formula; system; functional; remark; result
amorphous ternary oxide containing indium and gallium in a mole ratio of 1 to 5; "O atom (neighbours Ga at 1.87 Å (which has 4 O), Ga at 1.97 Å (4 O), In at 2.27 Å (5 O), In at 2.47 Å (6 O); 1.48 Å from the defect) at an O vacancy (charge +2; the missing O was bonded to 3 Ga; nearest metals Ga at 1.6 Å, Ga at 2.0 Å, Ga at 2.1 Å, In at 2.9 Å and Ga at 3.6 Å)"; HSE06 on r2SCAN geometries; "such values missed their lab check; a learned potential made the glass"; "¹⁷O quadrupolar coupling constant C_Q 4.87 MHz; EFG tensor asymmetry 0.55"
amorphous In-Ga-Zn oxide (In:Ga:Zn = 3:1:1); "O atom (bonded to 4 In; 2.41 Å from the defect) at an O vacancy with one H 3.4 Å away (charge -1; as H on metal; the missing O was bonded to 2 In, 1 Ga and 1 Zn; the metals nearest to the vacant site are In at 1.9 Å, In at 1.9 Å, In at 2.5 Å, Zn at 2.5 Å and Ga at 3.3 Å)"; r²SCAN; "such values missed their lab check; a learned potential made the glass; metals trap two of the electrons, and in HSE06 such forms are almost never as stable as charge +1"; "¹⁷O quadrupolar coupling constant C_Q 1.60 MHz; EFG tensor asymmetry 0.69"
amorphous ternary oxide containing gallium and zinc in a mole ratio of 5 to 1; "O atom (bonded to 2 Ga and 1 Zn; 3.93 Å from the defect) at interstitial H (charge -1; as a hydroxyl; nearest metals Ga at 2.5 Å, Ga at 2.8 Å, Ga at 2.8 Å, Ga at 2.8 Å and Zn at 3.2 Å)"; r²SCAN; "such values missed their lab check; a learned potential made the glass; metals trap two of the electrons"; "¹⁷O quadrupolar coupling constant C_Q 6.30 MHz; EFG tensor asymmetry 0.24"
In-Ga-Zn oxide (amorphous, 2:1:3 metal atomic ratio); O atom (bonded to 4 In at 2.11 to 2.47 Å), non-defective cell, melt-quench realization 6; HSE06 on r2SCAN geometries; "such values missed their lab check; a learned potential made the glass; the sign means little, as η is near 1"; ¹⁷O quadrupolar coupling constant C_Q 1.69 MHz
In-Ga-Zn oxide (amorphous, 5:1:6 metal atomic ratio); O atom (bonded to 2 In and 1 Zn at 1.94 to 2.19 Å), non-defective cell, melt-quench realization 5; HSE06 on r2SCAN geometries; "such values missed their lab check; a learned potential made the glass"; ¹⁷O quadrupolar coupling constant C_Q 4.44 MHz
amorphous ternary oxide containing indium and gallium in a mole ratio of 1 to 1; O atom (bonded to 2 In and 2 Ga at 1.86 to 2.60 Å), non-defective cell, melt-quench realization 5; r²SCAN; "such values missed their lab check; a learned potential made the glass"; "¹⁷O quadrupolar coupling constant C_Q -3.54 MHz; EFG tensor asymmetry 0.58"
amorphous ternary oxide containing indium and gallium in a mole ratio of 3 to 1; O atom (bonded to 2 In and 1 Ga at 1.85 to 2.25 Å), non-defective cell, melt-quench realization 8; HSE06 on r2SCAN geometries; "such values missed their lab check; a learned potential made the glass"; ¹⁷O quadrupolar coupling constant C_Q -3.14 MHz
amorphous ternary oxide containing indium and zinc in a mole ratio of 2 to 1; O atom (bonded to 3 In and 1 Zn at 1.97 to 2.28 Å), non-defective cell, melt-quench realization 8; r²SCAN; "such values missed their lab check; a learned potential made the glass"; "¹⁷O quadrupolar coupling constant C_Q -2.13 MHz; EFG tensor asymmetry 0.55"
In-Ga-Zn oxide (amorphous, 2:3:1 metal atomic ratio); "O atom (neighbours Ga at 1.88 Å (which has 4 O), In at 2.05 Å (5 O), In at 2.36 Å (7 O), In at 2.44 Å (6 O); 2.31 Å from the defect) at an O vacancy (charge +2; the missing O was bonded to 3 In and 1 Ga; nearest metals In at 2.4 Å, In at 2.4 Å, In at 2.5 Å, Ga at 2.6 Å and Ga at 2.6 Å)"; HSE06 on r2SCAN geometries; "such values missed their lab check; a learned potential made the glass; includes a lasting rearrangement of the glass"; "¹⁷O quadrupolar coupling constant C_Q -2.45 MHz; EFG tensor asymmetry 0.88"
amorphous In-Ga-Zn oxide (In:Ga:Zn = 1:3:2); "O atom (bonded to 2 Ga and 1 Zn; 2.87 Å from the defect) at an O vacancy holding one H (charge +1; as H on metal; the missing O was bonded to 2 Ga and 1 Zn; nearest metals Ga at 1.8 Å, Ga at 1.9 Å, Zn at 2.2 Å, Ga at 2.9 Å and Zn at 3.4 Å)"; LAK on r2SCAN geometries; "such values missed their lab check; a learned potential made the glass"; ¹⁷O quadrupolar coupling constant C_Q 5.31 MHz
In-Ga-Zn oxide (amorphous, 10:1:1 metal atomic ratio); "O atom (bonded to 3 In and 1 Ga; 3.15 Å from the defect) at interstitial H (charge -1; as a hydroxyl; nearest metals In at 2.6 Å, In at 2.6 Å, In at 2.8 Å, In at 2.9 Å and Zn at 2.9 Å)"; HSE06 on r2SCAN geometries; "such values missed their lab check; a learned potential made the glass; metals trap two of the electrons, and in HSE06 such forms are almost never as stable as charge +1; includes a lasting rearrangement of the glass"; ¹⁷O quadrupolar coupling constant C_Q -3.21 MHz
amorphous ternary oxide containing gallium and zinc in a mole ratio of 2 to 1; "O atom (bonded to 2 Ga and 1 Zn; 3.73 Å from the defect) at an O vacancy holding two H (charge 0; as two H on metals; the missing O was bonded to 2 Ga and 1 Zn; nearest metals Ga at 1.7 Å, Ga at 1.9 Å, Zn at 2.0 Å, Zn at 3.0 Å and Ga at 3.1 Å)"; HSE06 on r2SCAN geometries; "such values missed their lab check; a learned potential made the glass"; ¹⁷O quadrupolar coupling constant C_Q 5.45 MHz